Computed values

r2SCAN meta-GGA run on Co4Pt2Ni2AlSi3 (space group Fmm2, #42) finished: density of states within about 0.4 eV of the Fermi level = 0.705 states/eV per atom, shear modulus (Hill average) = 65.47 GPa, Young's modulus (Hill average) = 176.4 GPa, highest zone-centre vibration of the computed cell = 438.4 cm⁻¹, Poisson's ratio (Hill average) = 0.347, longitudinal speed of sound in a polycrystal = 5.560 km/s
PET-OMAD-S (machine-learned potential) run on AgNa2YCl6 (space group R3) (remark: without LO-TO splitting) finished: highest zone-center phonon frequency = 268 cm-1
MACE-MPA-0 (machine-learned potential) run on TaCo2P2 (space group P-3m1, #164) (remark: without LO-TO splitting) finished: highest zone-center phonon frequency = 386 cm-1
DFT (PBEsol) run on V5Mo (space group P-3m1, #164), -1.2% (0001) biaxial strain finished: density of states within about 0.2 eV of the Fermi level = 1.429 states/eV per atom, energy relative to the unstrained cell = 2.012 meV/atom, mean in-plane stress, positive in tension = -2.083 GPa
DFT-LDA run on lithium orthothiophosphate (space group I-42m, #121) finished: volume = 18.5 Å³/atom
SCAN+rVV10 run on NiGaSb (space group R-3m, #166) finished: volume = 17.5 Å³/atom
HSE06 hybrid DFT run on gallium niobate (space group C2/m, #12) finished: theoretical band gap = 5.13 eV
r2SCAN meta-GGA run on Ba2Bi2O2Se3 (space group C2/m, #12) (remark: without LO-TO splitting) finished: highest zone-center phonon frequency = 545 cm-1
HSE06 hybrid DFT run on Cr4PtGaS8 (space group F-43m, #216) (remark: doubtful: the run may have ended in a false, metastable or unconverged electronic or spin state) finished: theoretical band gap = 0.00 eV
r2SCANh run on RbCd4P2As (space group R-3m, #166), +1.5% biaxial strain in (0001), no Poisson relaxation finished: theoretical band gap = 0.63 eV
PET-OMat-S+D3(BJ) (machine-learned potential) run on Te4AsP3I4 (space group P3m1, #156) finished: shear modulus (Hill average) = 14.29 GPa, Young's modulus (Hill average) = 36.41 GPa, elastic constant C11 = 62.07 GPa, elastic constant C12 = 19.28 GPa, elastic constant C13 = 12.76 GPa, elastic constant C33 = 37.35 GPa
MN15-L run on Pb3ZnSe2Te2 (space group Amm2, #38) finished: theoretical smallest direct gap = 0.825 eV
DFT (PBEsol) run on Ca2PdSe (space group R-3m, #166) finished: theoretical band gap = 0.34 eV
DFT (PBEsol) run on Fe2Co2NiPt3 (space group Fmmm) finished: formation energy = -0.13 eV/atom
DFT-LDA run on V2IrC (space group R3m) finished: density of states within about 0.2 eV of the Fermi level = 0.625 states/eV per atom, mean Fermi velocity = 2.995 10⁵ m/s
r2SCAN meta-GGA run on Na3Li3H4At2 (space group C222) finished: density = 3.999 g/cm³, mean distance to the nearest neighbour = 2.276 Å, lattice constant a = 6.218 Å, lattice constant b = 11.01 Å, lattice constant c = 6.233 Å, mean distance from Na to its 2 nearest neighbours = 2.392 Å
PET-OMAD-S+D3(BJ) (machine-learned potential) run on In2CS (space group P-4m2) finished: lowest optical phonon at the zone centre (negative if imaginary) = 89.25 cm⁻¹, mean lattice thermal conductivity at 300 K = 28.99 W/(m K), lattice thermal conductivity across the c axis at 300 K = 32.60 W/(m K), lattice thermal conductivity along the c axis at 300 K = 21.77 W/(m K), mean lattice thermal conductivity at 300 K with a single isotope of each element = 29.21 W/(m K)
r2SCAN+SOC run on V2Ir3In (space group P4/mmm, #123) finished: density of states within about 0.2 eV of the Fermi level = 0.980 states/eV per atom
PET-OMAD-S (machine-learned potential) run on SrIrGe2 (space group R-3m, #166), +1.5% (0001) biaxial strain finished: lowest optical phonon at the zone centre (negative if imaginary) = 69.95 cm⁻¹
HSEsol run on RuRh4Ga5 (space group P4/mmm, #123), lattice fixed to that of RuRh4Al5 finished: theoretical band gap = 0.00 eV
DFT-LDA run on Sc4SiGeS2 (space group I-4m2, #119) finished: formation energy = -1.48 eV/atom
r2SCAN meta-GGA run on Na3TlI4 (space group Cmmm, #65) finished: formation energy = -1.40 eV/atom
rVV10 run on CdSbBr (space group P21/m) finished: density = 5.491 g/cm³, mean distance to the nearest neighbour = 2.799 Å, lattice constant a = 4.821 Å, lattice constant b = 4.273 Å, lattice constant c = 9.410 Å, β of the conventional cell = 101.5 °
r2SCAN0 run on Cs2PdO2 (space group Cmc2_1, #36) finished: volume = 20.4 Å³/atom
r2SCAN meta-GGA run on Zn4Hf3SnO12 (space group P-1, #2) finished: mean electron effective mass = 0.32 m_e
HSE06 hybrid DFT run on BaSrZnMoO6 (space group F-43m, #216) (remark: without LO-TO splitting) finished: highest zone-center phonon frequency = 836 cm-1
HSE03 run on MgYAlSi2 (space group P3m1, #156) finished: bulk modulus = 73 GPa
r2SCAN meta-GGA run on MgTi3N (space group Pm-3m, #221) finished: volume = 14.6 Å³/atom
r2SCAN+SOC run on In4AsPSb2 (space group Cm, #8), +1.2% [010]/[100] shear strain (remark: doubtful: the gap is so narrow that the bands may be crossed or inverted) finished: theoretical smallest direct gap = 0.045 eV
DFT (PBEsol) run on M'-yttrium tantalate (space group P2/c, #13), -1.5% (010) biaxial strain finished: static dielectric constant = 15.8
r2SCAN meta-GGA run on CsRbHCl (space group R3m, #160), +1.6% biaxial strain in (0001), no Poisson relaxation finished: theoretical smallest direct gap = 3.875 eV
DFT (PBEsol) run on InRu2Al3 (space group P4/mmm, #123) finished: bulk modulus = 104 GPa